transition-state theory on ωB97M-V//r2SCAN+rVV10 predicts that W(CO)6 adsorbed on a full inhibitor layer of (dimethylamino)trimethylsilane (bound by SiMe3(NMe2) + H* → SiC3H9* + C2H7N; 2.8 per nm²), less one molecule per cell, on non-crystalline SiO2 with 4.1 surface OH groups per square nanometer (1.45 nm² slab cell, gas phase at 10 Pa) (remark: not checked against measurements; one patch of a glass that a learned potential made; the slab has a lower form; with estimated vibrations) has a log10 θ_mol,eq (fractional, non-reactive) at 250 °C of -7.1.
transition-state theory on r2SCAN+rVV10 gives bis(ethylcyclopentadienyl)ruthenium adsorbed on a full inhibitor layer of butylphosphonic acid (bound by BuPO3H2 → PC4H10O3* + ½ H2; 5.7 per nm²), less one molecule per cell, on bare Ru(0001) (1.57 nm² cell, gas at 10 Pa) (remark: not checked against measurements; the reference layer relaxed to a lower form; with estimated vibrations) a log10 θ_mol,eq (fractional, non-reactive) at 250 °C of -8.4.
transition-state theory on ωB97M-V//r2SCAN+rVV10 gives tetrakis(ethylmethylamido)hafnium adsorbed on a full inhibitor layer of acetic acid (bound by AcOH + NH2* → C2H3O2* + NH3; 4.3 per nm²), less one molecule per cell, on a-Si3N4 slab terminated by NH2 (4.3 nm⁻²) and NH (4.3 nm⁻²) (1.16 nm² slab cell, gas phase at 10 Pa) (remark: not checked against measurements; crowded by its periodic images; one patch of a glass that a learned potential made; the slab has a lower form; with estimated vibrations) a log10 θ_mol,eq (fractional, non-reactive) at 250 °C of -5.9.
transition-state theory on r2SCAN+rVV10 gives (diisopropylamino)silane adsorbed on clean W(110) surface (1.13 nm² slab cell, gas phase at 10 Pa) a log10 θ_mol,eq (fractional, non-reactive) at 250 °C of 0.0.